Calculated properties

[PBEsol] Pd3Pt4Fe2 (C2/m, No. 12): ΔEf = -0.15 eV atom⁻¹
[HISS] (10-10) PdScP surface (P-62m, No. 189), 17.0 Å film: density of states within about 0.2 eV of the Fermi energy = 0.239 states/eV per atom
[HSE03] ordered HfS0.25Se0.75Te (Pm, No. 6): density of states within about 0.4 eV of the Fermi energy = 0.090 states/eV per atom
[PBEsol] LiCdPSe4 (I-4), (100) surface, 6.2 Å film: ionization potential = 5.89 eV
[WC] NbHf5N6 (R32, No. 155) (remark: doubtful: it includes the strain energy of another functional's geometry): ΔEf = -1.80 eV atom⁻¹
[r2SCAN] ZnGdPO (R-3m, No. 166): net spin moment = 1.75 μB per atom
[PBEsol] BiLuBa2O6 (C2/m, No. 12), Si substituting for Bi, 1 in 4: calculated maximum bandgap in the neighbourhood of the Fermi energy = 1.646 eV, calculated energy gap between occupied and unoccupied states = 0.000 eV
[PBEsol] Al3CuAg3 (I4mm, No. 107), Li substituting for Ag (next to 4 Ag, 5 Al and 4 Cu), 1 in 15: density of states within about 0.4 eV of the Fermi energy = 0.276 states/eV per atom